Computed values

HSE06@PBE predicts that hexagonal Na3Sb [P63/mmc] has a calculated smallest direct gap of 1.019 eV. In the lab, Na3Sb (P63/mmc) shows a band gap of 1.1 eV (hexagonal, n-type photocathode). DFT-PBEsol gives a (11-20) film of MgZnSe2 (about 8 Å thick, with O for the outermost Se) a mean distance to the nearest neighbour of 2.171 Å, a height between the outermost atoms of 6.168 Å and a distance from a replaced site to the nearest atom of the rest of the film of 1.883 Å. AM05 gives In2B2AsP3 [Pm] (remark: doubtful: it includes the strain energy of another functional's geometry) a formation energy of 0.15 eV/atom. DFT-PBEsol predicts that Al2B4P3N3 [C2] (remark: doubtful) has a density of states within about 0.4 eV of the Fermi level of 0.182 states/eV per atom. SevenNet-0 (machine-learned potential) gives F substituting for O in InLiO [P4/mmm] (1 in 8) a substitution energy of -1.62 eV. DFT-PBE gives the (10-10) surface of RhPt [R-3m] (4.7 Å film) a density of states within about 0.2 eV of the Fermi level of 1.969 states/eV per atom. DFT-PBEsol gives a neutral missing Si atom in AlTaCSi [R3m] (28-atom cell, from the pure elements) a formation energy of 1.93 eV. DFT (LDA) gives the (001) face of galena (lead sulfide) [Fm-3m] (12.0 Å film) an electron affinity of 3.61 eV. In experiments on PbS (Fm-3m), the electron affinity is 4.6 eV (300 K).